First-principles data

amorphous SiO2 with a methylated surface, used as a model of SiOCH, having 2.8 Si-CH3 and 1.4 OH per square nanometer, reaction O-H* + Ru(C6H6)(chd) → O-Ru(C6H6)(chd·H)* (Ru(C6H6)(chd) = (benzene)(1,3-cyclohexadiene)ruthenium) at a full inhibitor layer of bis(dimethylamino)dimethylsilane (bound by SiMe2(NMe2)2 + H* → SiC4H12N* + C2H7N; 0.7 per nm²), 1.45 nm² cell by rev-vdW-DF2//r²SCAN+rVV10 (remark: not checked against measurements; a spectator ligand has slipped on or left its metal; one patch of a glass that a learned potential made; the slab may have a lower form) → TS energy relative to separated reactants 1.56 eV, surface reaction barrier starting from the adsorbed state 2.17 eV, transition-state energy difference between the inhibited and uninhibited surfaces (inhibited − uninhibited, each at its best site) 1.27 eV
layer of O adatoms on the (100) surface of HfN with mixed Hf-N termination, 1.03 nm² cell by rev-vdW-DF2 (remark: the surface itself rearranges; the program warned about an electronic state) → work function for an areal density of 3.9 adsorbates per nm² 4.18 eV, mean atoms-in-molecules (Bader) net charge per adsorbate at 3.9 per square nanometre -1.22 e
La-Ru-Pb compound La5RuPb3 [P6_3/mcm, #193], r2SCAN structure by DFT (r2SCAN) → ballistic conductance per unit area across the (0001) plane 0.286 ×10¹⁵ S/m², ballistic conductance per unit area across the (10-10) plane 0.139 ×10¹⁵ S/m², ballistic conductance per unit area across the (11-20) plane 0.140 ×10¹⁵ S/m², ballistic conductance per unit area across the (10-11) plane 0.232 ×10¹⁵ S/m²
α-aluminum oxide, phosphorus substitutional on aluminum, net spin 1 μB at charge +1 and 0 μB at charge 0 by r²SCAN + one-dimensional multiphonon theory with HSE06 coupling (remark: one charge is never the lowest (negative U); such values missed their lab check badly, and real capture can be far faster) → direct NMP hole capture cross section, 300 K, charge state 0 3.4e-20 cm²
an O vacancy near the interface of HfO2/SiO2 on Si(001), 1.1 Å into the amorphous HfO2 from interface 2, the first interface of SiO2 with HfO2, total charge +1, reaction: H in the O vacancy → the vacancy + H on a nearby anion by DFT (r2SCAN) (remark: one path at one site in one model; not checked against measurements) → forward reaction barrier 3.13 eV
copper [Fm-3m, #225], Cl atom adsorption on the (111) surface, unreconstructed, with the B step (close-packed, with a triangular microfacet), on the vicinal (332) surface with terraces 11.7 Å wide, one Cl per 7.6 Å of step by DFT-PBEsol (remark: not checked against measurements) → E_terrace − E_step (total energies at the most stable site of each kind, positive if the step is preferred) 0.28 eV, change in step energy per unit length on moving Cl from the terrace to the step -37 meV/Å, base-10 logarithm of the occupation of the most favourable step site relative to the most favourable terrace site (dilute Boltzmann approximation, 25 °C) 4.7, base-10 logarithm of the occupation of the most favourable step site relative to the most favourable terrace site (dilute Boltzmann approximation, 200 °C) 3.0, base-10 logarithm of the occupation of the most favourable step site relative to the most favourable terrace site (dilute Boltzmann approximation, 400 °C) 2.1
Mo(110) with half a monolayer of O adsorbed at three-fold hollows in a (2×1) pattern, adsorbed atomic Cl, coverage 0.89 per nm² by r²SCAN on r²SCAN+rVV10 geometries → work function after adsorption 5.15 eV
initially bare (110) surface of rutile TiO2 after exchanging 7.8 oxygen atoms per square nanometer for 2 chlorine atoms apiece, reaction O(surface) + Cl2(g) → 2 Cl(surface) + 1/2 O2(g), 1.15 nm² cell by rev-vdW-DF2//r²SCAN+rVV10 (remark: not checked against measurements; a rebuilt layer, which a real surface needn't reach; sensitive to the slab's thickness) → ΔEr averaged over coverage from 0 to this value 0.49 eV
the reaction Me-amd* → CH3NC(CH2)NCH3* + H* on Si-terminated CoSi2(111), Me-amd: N,N'-dimethylacetamidinate by rev-vdW-DF2 → C-H bond length in the transition state (breaking bond) 1.53 Å, imaginary frequency of the transition state (magnitude, rigid slab) 1170 1/cm, net charge on the adsorbate at the saddle point (Bader partitioning) -1.15 e, ZPE difference between transition state and initial state -0.21 eV
gaseous IrCl2 by ωB97X-D3(BJ) → dipole moment 0.01 D
clean tungsten (110) surface, Mo(C6H6)2 adsorbed on a full inhibitor layer of aniline (bound by aniline → C6H6N* + ½ H2; 2.0 per nm²), 1.48 nm² cell, gas at 10 Pa by transition-state theory on optB88-vdW//r²SCAN+rVV10 (remark: not checked against measurements; a structure isn't fully relaxed; with estimated vibrations) → log10 of the equilibrium fractional coverage by the intact molecule at 250 °C, ignoring reactions -3.9
amorphous oxide with a metal composition of In:Ga:Zn = 4:2:3, In atom (bonded to 5 O; 3.58 Å from the defect) at an O vacancy (charge +2; the missing O was bonded to 1 Ga and 2 Zn; nearest metals Zn at 2.0 Å, Ga at 2.1 Å, Zn at 2.3 Å, In at 3.5 Å and Ga at 3.6 Å) by DFT (r2SCAN) (remark: such values missed their lab check, which had only other elements; a learned potential made the glass) → C_Q (e²qQ/h) of ¹¹⁵In 236 MHz, asymmetry parameter of the nuclear quadrupole interaction 0.86